DFT results

With ωB97X-D3(BJ), we obtain for the reactant complex of the gas-phase ligand exchange PtH(MeCp)(CH3)2 + BH3 → PtH2(MeCp)(CH3) + BH2CH3 (spin singlet) a Pt-C distance (bond that the reaction breaks) of 2.06 Å, a Pt-C Mayer bond order (bond that the reaction breaks) of 0.96, a B-H distance (bond that the reaction breaks) of 1.20 Å, a B-H Mayer bond order (bond that the reaction breaks) of 0.98, a Pt-H distance (bond that the reaction forms) of 2.86 Å and a Pt-H Mayer bond order (bond that the reaction forms) of 0.00.

With ωB97X-D3(BJ), we obtain for the transition state of the gas-phase protolysis Pt(MeCp)(CH3)2Cl + HCl → Pt(MeCp)(CH3)Cl2 + CH4 (step 1 of the 2-step singlet mechanism) a Pt-C distance (bond that the reaction breaks) of 2.26 Å, a Pt-C Mayer bond order (bond that the reaction breaks) of 0.55, a H-Cl distance (bond that the reaction breaks) of 1.92 Å, a H-Cl Mayer bond order (bond that the reaction breaks) of 0.34, a Pt-Cl distance (bond that the reaction forms) of 3.48 Å and a Pt-Cl Mayer bond order (bond that the reaction forms) of 0.12.